Calculated properties

At the PBEsol level, Al2LuNi in Cmcm shows a volume of 16.5 Å³/atom.
At the LDA (VWN) level, MnFe2 in Fmmm (+1.6% biaxial strain in the (001) plane) shows a density of states within about 0.2 eV of the Fermi level of 1.317 states/eV per atom, a mean Fermi velocity of 2.839 10⁵ m/s, a spin polarisation near the Fermi level of 44.00 % and a largest spin moment on one atom of 2.053 μB.
At the r2SCAN level, Ge3La2Pt2Si in Amm2 (+3% [001] uniaxial strain, lateral dimensions fixed) (remark: doubtful) shows an energy relative to the unstrained cell of 9.873 meV/atom.
At the PBEsol level, Ca8Pt in Fm-3m shows a longitudinal speed of sound in a polycrystal of 3.711 km/s, a transverse speed of sound in a polycrystal of 2.051 km/s and an elastic Debye temperature of 203.2 K.
At the evGW0@r2SCAN level, N2PbZr in R-3m shows a calculated smallest direct gap of 1.516 eV.
According to HSE06, BeBiNa in P4/nmm (remark: doubtful: two programs disagree under PBEsol) has an electron effective mass of 0.31 m_e.
According to rev-vdW-DF2, C5N4 in R3c (+3% equibiaxial strain in (11-20), other strain components zero) has an onset of strong absorption (10 per μm) of 6.001 eV, a reflectance at 589 nm of 7.830 %, a refractive index at 589 nm of 1.777, an extinction coefficient at 589 nm of 0.000, a refractive index at 193 nm of 3.180 and an extinction coefficient at 193 nm of 0.684.
At the MACE-MPA-0 (machine-learned potential) level, V2MoTiN4 in P-6m2 shows a lowest optical phonon at the zone centre (negative if imaginary) of 120.8 cm⁻¹.
At the WC level, AsBiLi6 in P-6m2 shows a volume of 18.7 Å³/atom.
According to PBEsol, AgCuIn2Ni2 in P-6m2 (remark: doubtful: the cell is unstable against strain in DFT) has an elastic constant C11 of 153.5 GPa, an elastic constant C12 of 203.2 GPa, an elastic constant C13 of 50.69 GPa, an elastic constant C33 of 263.1 GPa and an elastic constant C44 of 14.64 GPa.
According to HSE06+BSE, thortveitite-type Ge2O7Sc2 (9 GPa) has a binding energy of the lowest direct exciton of 0.937 eV, an energy of the lowest bright exciton of 5.790 eV, an onset of strong absorption (10 per μm) of 5.820 eV, a reflectance at 589 nm of 11.06 % and a refractive index at 589 nm of 1.997. Measurements on Ge2O7Sc2 (C2/m) at ambient pressure find a refractive index of 1.847.
At the HSE06+D3 level, C8H12N4 in P-1 (+2.4% [001] uniaxial strain, lateral dimensions fixed) shows an electron effective mass of 3.44 m_e.
At the PBEsol level, Zr3Ni2Si3Ge in Cm shows a formation energy of -0.89 eV/atom.
At the PBEsol level, TiNiO3 in R3c (remark: not the ground state) shows an elastic constant C44 of 74.09 GPa, a largest spin moment on one atom of 1.487 μB, a Poisson's ratio (Hill average) of 0.335, a longitudinal speed of sound in a polycrystal of 7.702 km/s, a transverse speed of sound in a polycrystal of 3.838 km/s and an elastic Debye temperature of 598.8 K. As measured, TiNiO3 (trigonal, R-3) has an ordered moment of 2.2 μB (for Ni, 4.2 K).
At the PBEsol level, As3Ga4Sb in Cm (+1.5% uniaxial deformation along [001]) shows an energy relative to the unstrained cell of 1.713 meV/atom and a uniaxial stress, positive in tension of 1.522 GPa.
According to PBEsol, Fe4NiPt in P6/mmm (+2% (0001) biaxial strain) (remark: doubtful) has a magnetocrystalline anisotropy (positive for an easy axis) of -0.233 meV/atom and a magnetocrystalline anisotropy per volume (positive for an easy axis) of -3.154 MJ/m³.
According to rVV10, GeS4Sn2Zn in Pm has an electron effective mass of 0.45 m_e.
According to RPA@PBEsol, Co6N in P-31m (spin polarisation off) (remark: doubtful: it includes the strain energy of another functional's geometry) has an energy relative to the ferromagnetic start of 215.2 meV per Co atom.
At the mBEEF level, Br2IOSb in C2/m shows a calculated band gap of 0.00 eV.
According to PET-OMat-S+D3(BJ) (machine-learned potential), AlIrLiV in F-43m has a lowest optical phonon at the zone centre (negative if imaginary) of 222.2 cm⁻¹.
According to PBEsol, BeCd6Se7 in R3 (remark: without LO-TO splitting) has a highest zone-center phonon of 448 cm-1.
At the PBEsol level, GeSe2 in P4_12_12 ([100], [001] shear strain component = +1.5%) shows a hole mass (harmonic mean over directions) of 0.575 m_e, a median energy of the optical transitions of 3.882 eV, an energy relative to the unstrained cell of 0.431 meV/atom and a shear stress of 0.355 GPa.
At the PBEsol level, CdMg4O5 in I4/mmm shows a volume of 10.3 Å³/atom.
According to PBEsol, Nb2VSiGe5 in C2 has a bulk modulus of 160 GPa.